With r²SCAN, we obtain for one H atom captured by the N monovacancy in tantalum(III) nitride (P-62m) (H next to 5 Ta and 2 N) a minimum H-Ta distance of 1.94 angstrom, a minimum H-N distance of 2.49 angstrom and a H–vacancy distance (vacancy on the nearest ideal N site) of 0.36 angstrom.
Calculations on one H atom captured by the Ta monovacancy in ditantalum carbide (P-3m1) (H next to 3 Ta) with r²SCAN yield a minimum H-Ta distance of 2.02 angstrom and a H–vacancy distance (vacancy on the nearest ideal Ta site) of 1.52 angstrom.
With r²SCAN, we obtain for one H atom captured by the Al monovacancy in Ta2AlC (P63/mmc) (H next to 3 Ta) a minimum H-Ta distance of 2.01 angstrom and a H–vacancy distance (vacancy on the nearest ideal Al site) of 1.30 angstrom.
Calculations on one H atom captured by the C monovacancy in tantalum(IV) carbide (Fm-3m) (H next to 6 Ta) with r²SCAN yield a minimum H-Ta distance of 2.31 angstrom and a H–vacancy distance (vacancy on the nearest ideal C site) of 0.00 angstrom.